Simulation summary

BeMgSe₂ in I-42d / r2SCAN+rVV10 / net magnetic moment μ: 0.0 μB per atom
Ti3Zn3C in Fd-3m / DFT-r2SCAN / net magnetic moment μ: 0.1 μB per atom
Ag₂HfTe₄Tl₂ in P4₂/mcm / r2SCAN+rVV10 / net magnetic moment μ: 0.0 μB per atom
Cs₃Te₄V in Pnma / DFT-PBEsol / net magnetic moment μ: 0.0 μB per atom
FeGeW in F-43m / r2SCAN+rVV10 / net magnetic moment μ: 0.0 μB per atom
KLa₂Te₃ in P6₃/mmc / r2SCAN+rVV10 / net magnetic moment μ: 0.0 μB per atom
Hg₈P₂Se₇ in P222₁ / DFT-r2SCAN / net magnetic moment μ: 0.0 μB per atom
Al₈Mg₃S₁₀Sc₂Te₈ in R-3m / DFT-r2SCAN / net magnetic moment μ: 0.0 μB per atom